Relaxed structures from a DFT study of the etch step (*Ge)2(*GeI)GeI + H2O(g) + H2O(g) → (*Ge)2(*GeI)Ge(OH) + HI(g) + H2O(g) (H2O replacing I, with a second H2O as the proton's relay) on Ge(100)-(2×1), with one I on each dimer atom

They can include metastable forms and reference structures, such as a clean host or a free molecule. Learned potentials proposed many of the starting structures, and made any amorphous part.

A slab (Ge56H16I8), relaxed in r2SCAN+rVV10 with the first 32 atoms held:
80
Lattice="11.3135 0 0 0 11.3135 0 0 0 27.5" pbc="T T F"
H 3.677 0.849 6.007
H 9.331 0.846 6
H 4.808 1.98 6.007
H 10.467 1.982 6
H 0.846 3.674 6
H 6.505 3.677 6.007
H 1.982 4.811 6
H 7.637 4.808 6.007
H 3.674 6.503 6
H 9.334 6.505 6.007
H 4.811 7.639 6
H 10.465 7.637 6.007
H 0.849 9.334 6.007
H 6.503 9.331 6
H 1.98 10.465 6.007
H 7.639 10.467 6
Ge 2.828 0 6.937
Ge 8.485 0 6.937
Ge 0 2.828 6.937
Ge 5.657 2.828 6.937
Ge 2.828 5.657 6.937
Ge 8.485 5.657 6.937
Ge 0 8.485 6.937
Ge 5.657 8.485 6.937
Ge 1.414 1.414 8.352
Ge 7.071 1.414 8.352
Ge 4.243 4.243 8.352
Ge 9.899 4.243 8.352
Ge 1.414 7.071 8.352
Ge 7.071 7.071 8.352
Ge 4.243 9.899 8.352
Ge 9.899 9.899 8.352
Ge 11.294 0.02 9.748
Ge 0.02 5.637 9.749
Ge 5.637 5.676 9.748
Ge 5.676 11.294 9.748
Ge 8.506 2.807 9.765
Ge 2.807 2.851 9.767
Ge 2.849 8.462 9.766
Ge 8.465 8.507 9.766
Ge 4.25 1.406 11.089
Ge 7.063 4.249 11.089
Ge 9.906 7.063 11.088
Ge 1.404 9.904 11.089
Ge 9.911 1.403 11.247
Ge 1.403 4.255 11.248
Ge 4.253 7.059 11.246
Ge 7.058 9.91 11.246
Ge 5.656 2.829 12.461
Ge 8.486 5.656 12.461
Ge 11.31 8.486 12.462
Ge 2.827 11.312 12.458
Ge 8.484 0 12.703
Ge -0.001 2.829 12.704
Ge 2.828 5.658 12.705
Ge 5.654 8.484 12.703
Ge 1.506 1.371 14.006
Ge 7.027 1.505 14.007
Ge 4.285 4.151 14.007
Ge 9.806 4.285 14.01
Ge 7.161 7.028 14.006
Ge 1.367 7.163 14.008
Ge 9.94 9.808 14.006
Ge 4.148 9.942 14.006
Ge 5.181 0.473 15.199
Ge 6.129 5.183 15.199
Ge 10.836 6.131 15.202
Ge 0.467 10.844 15.202
Ge 3.403 2.253 15.323
Ge 7.907 3.403 15.328
Ge 9.058 7.911 15.327
Ge 2.246 9.064 15.323
I 10.891 0.414 17.385
I 0.404 5.244 17.386
I 5.235 6.072 17.377
I 6.062 10.901 17.384
I 3.144 2.505 17.822
I 8.155 3.15 17.828
I 8.804 8.164 17.827
I 2.499 8.808 17.821

A slab (Ge56H20I8O2), relaxed in r2SCAN+rVV10 with the first 32 atoms held:
86
Lattice="11.3135 0 0 0 11.3135 0 0 0 27.5" pbc="T T F"
H 3.677 0.849 6.007
H 9.331 0.846 6
H 4.808 1.98 6.007
H 10.467 1.982 6
H 0.846 3.674 6
H 6.505 3.677 6.007
H 1.982 4.811 6
H 7.637 4.808 6.007
H 3.674 6.503 6
H 9.334 6.505 6.007
H 4.811 7.639 6
H 10.465 7.637 6.007
H 0.849 9.334 6.007
H 6.503 9.331 6
H 1.98 10.465 6.007
H 7.639 10.467 6
Ge 2.828 0 6.937
Ge 8.485 0 6.937
Ge 0 2.828 6.937
Ge 5.657 2.828 6.937
Ge 2.828 5.657 6.937
Ge 8.485 5.657 6.937
Ge 0 8.485 6.937
Ge 5.657 8.485 6.937
Ge 1.414 1.414 8.352
Ge 7.071 1.414 8.352
Ge 4.243 4.243 8.352
Ge 9.899 4.243 8.352
Ge 1.414 7.071 8.352
Ge 7.071 7.071 8.352
Ge 4.243 9.899 8.352
Ge 9.899 9.899 8.352
Ge 11.296 0.018 9.758
Ge 2.813 2.845 9.759
Ge 8.503 2.81 9.758
Ge 0.021 5.638 9.757
Ge 5.639 5.674 9.758
Ge 2.846 8.467 9.758
Ge 8.465 8.504 9.757
Ge 5.673 11.296 9.759
Ge 4.243 1.414 11.102
Ge 7.067 4.237 11.098
Ge 9.9 7.071 11.091
Ge 1.419 9.905 11.098
Ge 9.899 1.414 11.241
Ge 1.427 4.253 11.24
Ge 4.243 7.071 11.239
Ge 7.059 9.889 11.24
Ge 5.641 2.841 12.481
Ge 8.476 5.665 12.463
Ge 0.01 8.477 12.464
Ge 2.846 11.299 12.482
Ge 0.013 2.832 12.683
Ge 2.84 5.662 12.706
Ge 5.646 8.479 12.707
Ge 8.473 11.309 12.683
Ge 1.487 1.36 13.993
Ge 6.999 1.467 13.992
Ge 9.84 4.301 13.977
Ge 7.118 7.001 14.028
Ge 1.368 7.14 14.027
Ge 9.96 9.84 13.978
Ge 4.297 4.193 14.056
Ge 4.189 9.947 14.057
Ge 7.993 3.317 15.236
Ge 10.78 6.178 15.233
Ge 9.021 7.962 15.233
Ge 0.495 10.823 15.238
Ge 5.135 0.531 15.278
Ge 3.351 2.298 15.278
Ge 6.229 5.094 15.278
Ge 2.259 9.046 15.28
O 2.905 5.713 15.94
O 5.584 8.435 15.939
H 2.19 5.377 16.506
H 6.299 8.78 16.501
H 3.605 5.915 16.584
H 4.889 8.229 16.587
I 11.247 0.064 17.623
I 8.554 2.766 17.622
I 5.69 0.087 17.706
I 2.8 2.743 17.706
I 11.225 5.623 17.672
I 8.579 8.519 17.672
I 5.814 5.523 17.766
I 2.675 8.618 17.767

A slab (Ge56H20I8O2), relaxed in r2SCAN+rVV10 with the first 32 atoms held:
86
Lattice="11.3135 0 0 0 11.3135 0 0 0 27.5" pbc="T T F"
H 3.677 0.849 6.007
H 9.331 0.846 6
H 4.808 1.98 6.007
H 10.467 1.982 6
H 0.846 3.674 6
H 6.505 3.677 6.007
H 1.982 4.811 6
H 7.637 4.808 6.007
H 3.674 6.503 6
H 9.334 6.505 6.007
H 4.811 7.639 6
H 10.465 7.637 6.007
H 0.849 9.334 6.007
H 6.503 9.331 6
H 1.98 10.465 6.007
H 7.639 10.467 6
Ge 2.828 0 6.937
Ge 8.485 0 6.937
Ge 0 2.828 6.937
Ge 5.657 2.828 6.937
Ge 2.828 5.657 6.937
Ge 8.485 5.657 6.937
Ge 0 8.485 6.937
Ge 5.657 8.485 6.937
Ge 1.414 1.414 8.352
Ge 7.071 1.414 8.352
Ge 4.243 4.243 8.352
Ge 9.899 4.243 8.352
Ge 1.414 7.071 8.352
Ge 7.071 7.071 8.352
Ge 4.243 9.899 8.352
Ge 9.899 9.899 8.352
Ge 11.295 0.018 9.759
Ge 2.812 2.846 9.759
Ge 8.503 2.81 9.76
Ge 0.02 5.638 9.758
Ge 5.639 5.674 9.758
Ge 2.846 8.468 9.76
Ge 8.465 8.503 9.758
Ge 5.673 11.296 9.759
Ge 4.242 1.413 11.102
Ge 7.068 4.24 11.099
Ge 9.898 7.07 11.094
Ge 1.415 9.904 11.101
Ge 9.9 1.413 11.243
Ge 1.426 4.253 11.241
Ge 4.243 7.07 11.239
Ge 7.059 9.889 11.24
Ge 5.641 2.842 12.48
Ge 8.473 5.668 12.469
Ge 0.006 8.478 12.469
Ge 2.842 11.301 12.482
Ge 0.012 2.833 12.687
Ge 2.838 5.663 12.709
Ge 5.647 8.479 12.707
Ge 8.475 11.306 12.686
Ge 1.484 1.359 13.997
Ge 7.001 1.469 13.99
Ge 9.839 4.303 13.979
Ge 7.119 7.01 14.039
Ge 1.367 7.141 14.03
Ge 9.958 9.838 13.99
Ge 4.295 4.191 14.056
Ge 4.185 9.944 14.054
Ge 7.994 3.317 15.239
Ge 10.777 6.18 15.236
Ge 0.496 10.82 15.244
Ge 5.133 0.532 15.267
Ge 3.349 2.297 15.281
Ge 6.228 5.092 15.273
Ge 9.018 7.964 15.253
Ge 2.263 9.044 15.287
O 2.9 5.693 15.945
O 5.608 8.436 15.926
H 2.147 5.398 16.485
H 6.2 8.946 16.503
H 3.589 5.845 16.614
H 4.975 8.061 16.558
I 11.232 0.063 17.625
I 8.55 2.783 17.631
I 5.721 0.077 17.69
I 2.811 2.72 17.715
I 11.242 5.611 17.67
I 8.586 8.488 17.697
I 5.8 5.521 17.764
I 2.69 8.62 17.767

A slab (Ge56H20I8O2), relaxed in r2SCAN+rVV10 with the first 32 atoms held:
86
Lattice="11.3135 0 0 0 11.3135 0 0 0 27.5" pbc="T T F"
H 3.677 0.849 6.007
H 9.331 0.846 6
H 4.808 1.98 6.007
H 10.467 1.982 6
H 0.846 3.674 6
H 6.505 3.677 6.007
H 1.982 4.811 6
H 7.637 4.808 6.007
H 3.674 6.503 6
H 9.334 6.505 6.007
H 4.811 7.639 6
H 10.465 7.637 6.007
H 0.849 9.334 6.007
H 6.503 9.331 6
H 1.98 10.465 6.007
H 7.639 10.467 6
Ge 2.828 0 6.937
Ge 8.485 0 6.937
Ge 0 2.828 6.937
Ge 5.657 2.828 6.937
Ge 2.828 5.657 6.937
Ge 8.485 5.657 6.937
Ge 0 8.485 6.937
Ge 5.657 8.485 6.937
Ge 1.414 1.414 8.352
Ge 7.071 1.414 8.352
Ge 4.243 4.243 8.352
Ge 9.899 4.243 8.352
Ge 1.414 7.071 8.352
Ge 7.071 7.071 8.352
Ge 4.243 9.899 8.352
Ge 9.899 9.899 8.352
Ge 2.808 2.849 9.746
Ge 8.466 8.505 9.747
Ge 11.292 0.021 9.765
Ge 8.504 2.81 9.752
Ge 0.021 5.636 9.769
Ge 5.636 5.678 9.765
Ge 2.847 8.465 9.751
Ge 5.679 11.291 9.768
Ge 4.234 1.425 11.087
Ge 7.076 4.238 11.093
Ge 9.889 7.079 11.091
Ge 1.418 9.891 11.092
Ge 9.891 1.425 11.246
Ge 1.428 4.229 11.248
Ge 4.233 7.08 11.246
Ge 7.086 9.885 11.247
Ge 2.826 0.003 12.457
Ge 5.651 2.832 12.461
Ge 8.48 5.663 12.464
Ge 11.308 8.486 12.466
Ge 0.002 2.827 12.704
Ge 2.835 5.65 12.705
Ge 5.664 8.476 12.702
Ge 8.489 11.312 12.701
Ge 1.462 1.325 14.012
Ge 6.986 1.462 13.994
Ge 4.348 4.208 14.022
Ge 9.852 4.332 13.998
Ge 7.111 6.971 14.025
Ge 1.326 7.109 14
Ge 9.988 9.855 14.02
Ge 4.204 9.99 13.988
Ge 3.319 2.347 15.197
Ge 8.011 3.304 15.196
Ge 8.958 8.007 15.217
Ge 2.359 8.961 15.178
Ge 5.097 0.566 15.309
Ge 10.74 6.228 15.312
Ge 0.58 10.734 15.328
Ge 6.234 5.08 15.366
I 8.945 2.379 17.345
I 3.317 8.084 17.345
I 2.417 3.109 17.429
I 8.119 8.818 17.446
I 5.393 0.308 17.8
I 11.025 5.922 17.807
I 0.324 10.937 17.835
I 5.97 5.304 17.866
H 2.888 5.381 19.106
H 2.232 6.526 19.855
O 2.764 5.736 19.996
H 4.494 5.747 20.687
O 5.447 5.604 20.825
H 5.775 6.429 21.192

A slab (Ge56H17I7O), relaxed in r2SCAN+rVV10 with the first 32 atoms held:
81
Lattice="11.3135 0 0 0 11.3135 0 0 0 27.5" pbc="T T F"
H 3.677 0.849 6.007
H 9.331 0.846 6
H 4.808 1.98 6.007
H 10.467 1.982 6
H 0.846 3.674 6
H 6.505 3.677 6.007
H 1.982 4.811 6
H 7.637 4.808 6.007
H 3.674 6.503 6
H 9.334 6.505 6.007
H 4.811 7.639 6
H 10.465 7.637 6.007
H 0.849 9.334 6.007
H 6.503 9.331 6
H 1.98 10.465 6.007
H 7.639 10.467 6
Ge 2.828 0 6.937
Ge 8.485 0 6.937
Ge 0 2.828 6.937
Ge 5.657 2.828 6.937
Ge 2.828 5.657 6.937
Ge 8.485 5.657 6.937
Ge 0 8.485 6.937
Ge 5.657 8.485 6.937
Ge 1.414 1.414 8.352
Ge 7.071 1.414 8.352
Ge 4.243 4.243 8.352
Ge 9.899 4.243 8.352
Ge 1.414 7.071 8.352
Ge 7.071 7.071 8.352
Ge 4.243 9.899 8.352
Ge 9.899 9.899 8.352
Ge 11.293 0.02 9.758
Ge 2.809 2.847 9.757
Ge 8.51 2.804 9.759
Ge 0.018 5.636 9.759
Ge 5.638 5.675 9.755
Ge 2.843 8.47 9.761
Ge 8.466 8.505 9.757
Ge 5.678 11.295 9.759
Ge 4.245 1.418 11.093
Ge 7.075 4.239 11.086
Ge 9.896 7.069 11.093
Ge 1.408 9.906 11.103
Ge 1.407 4.233 11.243
Ge 4.242 7.071 11.237
Ge 7.08 9.906 11.243
Ge 9.904 1.41 11.252
Ge 2.825 0.015 12.471
Ge 5.662 2.833 12.463
Ge 8.481 5.652 12.463
Ge 11.299 8.489 12.471
Ge 0.003 2.817 12.717
Ge 2.825 5.649 12.68
Ge 5.664 8.488 12.68
Ge 8.497 11.311 12.717
Ge 7.009 1.479 14.015
Ge 4.302 4.184 13.992
Ge 9.834 4.304 14.014
Ge 7.129 7.01 13.991
Ge 1.349 7.129 13.981
Ge 4.184 9.964 13.982
Ge 1.482 1.342 14.05
Ge 9.971 9.831 14.05
Ge 2.352 8.962 15.247
Ge 5.136 0.514 15.255
Ge 3.376 2.319 15.27
Ge 7.927 3.386 15.252
Ge 6.154 5.158 15.255
Ge 10.799 6.178 15.254
Ge 8.994 7.937 15.269
Ge 0.56 10.753 15.303
O 5.735 5.57 16.93
I 3.168 8.155 17.483
H 6.277 5.06 17.55
I 0.052 5.618 17.636
I 5.708 11.269 17.635
I 11.297 0.01 17.687
I 3.043 2.995 17.671
I 8.286 3.039 17.743
I 8.31 8.263 17.67

A slab (Ge56H17I7O), relaxed in r2SCAN+rVV10 with the first 32 atoms held:
81
Lattice="11.3135 0 0 0 11.3135 0 0 0 27.5" pbc="T T F"
H 3.677 0.848 6.007
H 9.331 0.846 6
H 4.808 1.98 6.007
H 10.467 1.982 6
H 0.846 3.674 6
H 6.505 3.677 6.007
H 1.982 4.811 6
H 7.637 4.808 6.007
H 3.674 6.503 6
H 9.334 6.505 6.007
H 4.811 7.639 6
H 10.465 7.637 6.007
H 0.848 9.334 6.007
H 6.503 9.331 6
H 1.98 10.465 6.007
H 7.639 10.467 6
Ge 2.828 0 6.937
Ge 8.485 0 6.937
Ge 0 2.828 6.937
Ge 5.657 2.828 6.937
Ge 2.828 5.657 6.937
Ge 8.485 5.657 6.937
Ge 0 8.485 6.937
Ge 5.657 8.485 6.937
Ge 1.414 1.414 8.352
Ge 7.071 1.414 8.352
Ge 4.243 4.243 8.352
Ge 9.899 4.243 8.352
Ge 1.414 7.071 8.352
Ge 7.071 7.071 8.352
Ge 4.243 9.899 8.352
Ge 9.899 9.899 8.352
Ge 11.293 0.02 9.761
Ge 2.808 2.849 9.758
Ge 8.512 2.803 9.756
Ge 0.014 5.638 9.76
Ge 5.639 5.676 9.757
Ge 2.843 8.471 9.761
Ge 8.467 8.505 9.759
Ge 5.678 11.293 9.759
Ge 4.245 1.416 11.091
Ge 7.081 4.239 11.085
Ge 9.893 7.071 11.1
Ge 1.408 9.904 11.107
Ge 1.402 4.233 11.242
Ge 4.242 7.076 11.237
Ge 7.081 9.905 11.247
Ge 9.903 1.411 11.254
Ge 2.827 0.015 12.475
Ge 5.675 2.822 12.453
Ge 8.484 5.649 12.471
Ge 11.301 8.488 12.48
Ge 8.494 0 12.723
Ge 11.308 2.823 12.722
Ge 2.82 5.653 12.675
Ge 5.664 8.487 12.686
Ge 1.474 1.344 14.049
Ge 7.017 1.488 14.027
Ge 4.31 4.182 13.959
Ge 9.82 4.298 14.033
Ge 7.133 7.011 14
Ge 1.345 7.121 13.996
Ge 4.185 9.964 13.991
Ge 9.971 9.833 14.055
Ge 3.383 2.326 15.239
Ge 5.138 0.516 15.263
Ge 7.918 3.388 15.289
Ge 6.138 5.171 15.252
Ge 10.788 6.176 15.269
Ge 8.992 7.947 15.28
Ge 2.348 8.96 15.253
Ge 0.562 10.755 15.31
O 5.738 5.681 16.902
H 5.147 5.042 17.328
I 3.092 8.191 17.531
I 3.101 3.125 17.635
I 0.082 0.046 17.707
I 8.322 2.94 17.737
I 11.307 5.624 17.665
I 8.315 8.349 17.666
I 5.619 11.292 17.668

A slab (Ge56H17I7O), relaxed in r2SCAN+rVV10 with the first 32 atoms held:
81
Lattice="11.3135 0 0 0 11.3135 0 0 0 27.5" pbc="T T F"
H 3.677 0.849 6.007
H 9.331 0.846 6
H 4.808 1.98 6.007
H 10.467 1.982 6
H 0.846 3.674 6
H 6.505 3.677 6.007
H 1.982 4.811 6
H 7.637 4.808 6.007
H 3.674 6.503 6
H 9.334 6.505 6.007
H 4.811 7.639 6
H 10.465 7.637 6.007
H 0.849 9.334 6.007
H 6.503 9.331 6
H 1.98 10.465 6.007
H 7.639 10.467 6
Ge 2.828 0 6.937
Ge 8.485 0 6.937
Ge 0 2.828 6.937
Ge 5.657 2.828 6.937
Ge 2.828 5.657 6.937
Ge 8.485 5.657 6.937
Ge 0 8.485 6.937
Ge 5.657 8.485 6.937
Ge 1.414 1.414 8.352
Ge 7.071 1.414 8.352
Ge 4.243 4.243 8.352
Ge 9.899 4.243 8.352
Ge 1.414 7.071 8.352
Ge 7.071 7.071 8.352
Ge 4.243 9.899 8.352
Ge 9.899 9.899 8.352
Ge 11.294 0.02 9.757
Ge 2.808 2.847 9.758
Ge 8.512 2.803 9.759
Ge 0.015 5.639 9.758
Ge 5.637 5.676 9.753
Ge 2.844 8.472 9.764
Ge 8.466 8.505 9.759
Ge 5.678 11.293 9.757
Ge 4.246 1.414 11.09
Ge 7.077 4.243 11.08
Ge 9.896 7.071 11.099
Ge 1.408 9.909 11.105
Ge 1.401 4.234 11.24
Ge 4.244 7.07 11.237
Ge 7.079 9.907 11.246
Ge 9.906 1.406 11.253
Ge 5.674 2.824 12.449
Ge 2.827 0.017 12.475
Ge 8.479 5.652 12.465
Ge 11.302 8.491 12.477
Ge 11.312 2.821 12.718
Ge 2.821 5.649 12.673
Ge 5.665 8.487 12.684
Ge 8.496 11.311 12.72
Ge 7.021 1.492 14.014
Ge 4.306 4.175 13.96
Ge 9.815 4.292 14.016
Ge 7.138 7.016 13.999
Ge 1.352 7.126 13.986
Ge 4.18 9.956 13.985
Ge 1.479 1.347 14.052
Ge 9.966 9.829 14.055
Ge 5.154 0.501 15.238
Ge 6.131 5.179 15.239
Ge 10.803 6.158 15.241
Ge 3.399 2.31 15.25
Ge 7.909 3.398 15.285
Ge 9.009 7.929 15.287
Ge 2.339 8.968 15.258
Ge 0.554 10.762 15.297
O 5.701 5.708 16.876
H 5.118 5.065 17.307
I 0.09 5.513 17.592
I 3.037 8.258 17.567
I 5.753 11.208 17.598
I 0.022 0.088 17.674
I 3.197 3.038 17.677
I 8.272 3.008 17.75
I 8.393 8.236 17.703
